## α-cristobalite SiO2(101) with 4.9 single silanols per nm², band of the Zr-O stretch of OH bonded to Zr (the lower in wavenumber of 2 such; 2 modes per cell) at the reacting site before the step Zr-O-H* + Hf(NMe2)4 → Zr-O-Hf(NMe2)3* + HNMe2 (earlier: ZrCl4 binds at O-H and loses Cl as HCl, then H2O replaces the grafted group's Cl with OH, releasing HCl (three times)), 1.6 nm² cell
GGA-PBEsol results
remark: not checked against measurements; less sure, as it couples to atoms that were held
infrared intensity per cell for polarization perpendicular to the surface: 5.0 km/mol

## β-Si3N4(0001) with surface densities of 6.0 nm⁻² for NH2 and 6.0 nm⁻² for NH, band of the rock of NH2 bonded to Si (mixed with the motion of the slab's own bonds; 7 modes per cell) at the reacting site before the step N-H* + MoCl5 → N-MoCl4* + HCl, 1.5 nm² cell
rev-vdW-DF2 results
remark: not checked against measurements
infrared intensity per cell for polarization perpendicular to the surface: 9.6 km/mol

## otherwise H-terminated Si(110), band of the symmetric C-H stretch of CH3 bonded to Si (one mode per cell) at the reacting site after the step SiH3CH3(g) → SiH2CH3* + H* (at two bonded surface atoms (bare Ge and bare Ge)), 1.3 nm² cell
rev-vdW-DF2 results
remark: not checked against measurements; the product may have lower forms
infrared intensity per cell for polarization perpendicular to the surface: 1.7 km/mol

## hydroxylated monoclinic HfO2(-111), with 2.3 terminal OH and 2.3 bridging OH per nm², band of the symmetric C-H stretch of CH2 bonded to two C (one mode per cell) at the reacting site after the step O-H* + Ru(EtCp)(dmpd) → O-Ru(EtCp)* + Hdmpd (dmpd = 2,4-dimethylpentadienyl), 1.3 nm² cell
GGA-PBEsol results
remark: not checked against measurements; the product may have lower forms
infrared intensity per cell for polarization perpendicular to the surface: 14 km/mol